| compound | symmetry | system | functional | remark | threshold defect concentration (10% decrease in lattice thermal conductivity κ_lat, 300 K) [cm⁻³] | threshold defect concentration (50% decrease in lattice thermal conductivity κ_lat, 300 K) [cm⁻³] |
|---|---|---|---|---|---|---|
| 3C-SiC | F-43m | Ta on C's site, charge +1, Ta relaxed off the site, no free-carrier scattering | r2SCAN + T-matrix and Boltzmann transport | this method missed its lab check on dopants that give free carriers; the defect's scattering is probably a little low; may not be converged in the phonon mesh | 1.1e+18 | 2.3e+19 |